According to hybrid DFT (HSE06), substitutional Fe on the Sn site (next to 5 As and 1 S) in Sn4As3S [Cmmm, No. 65] (on 1 of 16 sublattice sites) has a net spin moment of the cell of 3.213 μB and a largest spin moment on one atom of 3.395 μB. At the DFT (r2SCAN) level, a neutral Zr vacancy (8-fold site) in ordered Zr0.75Ti0.25O2 [I-42m, No. 121] (24-atom simulation cell) shows a net spin moment of the cell of 4 μB and a largest spin moment on one atom of 0.637 μB. According to r²SCAN+rVV10, V substituting for Sr in SrWO4 [C2/c] (1 in 4) has a net spin moment of the cell of 3 μB and a largest spin moment on one atom of 2.363 μB. At the DFT (r2SCAN) level, As substituting for O in GdVO4 [I41/amd] (1 in 24) shows a net spin moment of the cell of 43 μB and a largest spin moment on one atom of 6.937 μB. According to DFT (r2SCAN), Pb substituting for In in In2GeSiO7 [Cm] (1 in 6) has a net spin moment of the cell of 1 μB and a largest spin moment on one atom of 0.196 μB. At the DFT (LDA) level, substitutional Hg on the Ga site in rhombohedral lanthanum gallium oxide [R-3c, No. 167] (on 1 of 6 sublattice sites) shows a net spin moment of the cell of 1 μB and a largest spin moment on one atom of 0.170 μB. According to WC, substitutional Se on the Sb site in Sr3BSbO3 [P63/mmc, No. 194] (on 1 of 6 sublattice sites) (remark: doubtful) has a net spin moment of the cell of 0.001 μB and a largest spin moment on one atom of 0.000 μB. At the DFT (r2SCAN) level, substitutional Zn on the In site in indium copper iron selenide InCuFe2Se4 [I-42m, No. 121] (on 1 of 4 sublattice sites) (remark: doubtful) shows a net spin moment of the cell of 0.001 μB and a largest spin moment on one atom of 3.358 μB. At the DFT-PBEsol level, neutral Ta on the Li site in intermetallic LiTaCoAl [F-43m, No. 216] (32-atom simulation cell) (remark: doubtful: the moment doesn't fit the electron count, so bands are partly filled on this k-mesh) shows a net spin moment of the cell of 0.666 μB and a largest spin moment on one atom of 0.177 μB. According to DFT (LDA), a neutral Ge vacancy (6-fold site) in Sn3Ge2SiN8 [R3m] (56-atom cell) (remark: doubtful: the moment doesn't fit the electron count, so bands are partly filled on this k-mesh) has a net spin moment of the cell of 2.307 μB and a largest spin moment on one atom of 0.281 μB. According to DFT-PBEsol, Cr substituting for W in MnWN2 [P63/mmc] (1 in 8) (remark: doubtful) has a net spin moment of the cell of 19.41 μB. According to SOGGA, a neutral Cl vacancy (next to 1 Yb) in Cs2YbCl4 [I4/mmm] (35-atom cell) (remark: 4f moments left out) has a net spin moment of the cell of 1 μB and a largest spin moment on one atom of 0.093 μB. According to DFT (r2SCAN), substitutional P on the O site (site 2 of 2) in beta-BeH2O2 (on 1 of 16 sublattice sites) (remark: doubtful: the cell isn't fully relaxed) has a net spin moment of the cell of 1 μB and a largest spin moment on one atom of 0.115 μB. At the DFT (r2SCAN) level, substitutional Sn on the Cu site in AgCu2PS4 [Pmn21, No. 31] (on 1 of 8 sublattice sites) shows a net spin moment of the cell of 1 μB and a largest spin moment on one atom of 0.201 μB. According to hybrid DFT (HSE06), a neutral Te vacancy in CoTeBr [Cm, No. 8] (36-atom simulation cell) (remark: doubtful) has a net spin moment of the cell of 4 μB. At the HLE17 level, substitutional As on the S site (6-fold site) in radium magnesium sulfide RaMg2S3 [Immm, No. 71] (on 1 of 27 sublattice sites) shows a net spin moment of the cell of 1 μB and a largest spin moment on one atom of 0.396 μB.